DFT results

HSE06 gives AgCuCdSnSe$_4$ [I$\bar{4}$] a calculated band-gap energy of 0.61 eV.
r2SCAN gives HoTh$_2$Si$_2$ [P4/mbm] (remark: 4f levels left out) a calculated band-gap energy of 0.00 eV.
HSE06 gives TbMoO4Cl [C2/m] (remark: 4f levels left out) a calculated band-gap energy of 3.84 eV.
r2SCAN+U predicts that Li$_{12}$ZnFe$_3$(HPO$_4$)$_4$(PO$_4$)$_4$ [P$\bar{1}$] has a calculated band-gap energy of 3.63 eV.
DD-r2SCANH with spin-orbit coupling gives Cu$_2$GaAlSe$_4$ [I$\bar{4}$] a calculated band-gap energy of 1.79 eV. As measured, CuAl0.5Ga0.5Se2 (alloy) has a band gap of 2.21 eV (single crystal, 10 K, from A exciton series, wavelength-modulated reflectivity).
r2SCAN gives CaY$_3$Mg$_8$ [P3m1] a calculated band-gap energy of 0.00 eV.
HSE06 gives PbBi4Te7 [P-3m1] a calculated band-gap energy of 0.74 eV. In experiments on PbBi4Te7 (P-3m1), the band gap is 0.2 eV.
HSEsol gives In$_2$GeSe [I$\bar{4}$2d] a calculated band-gap energy of 0.46 eV.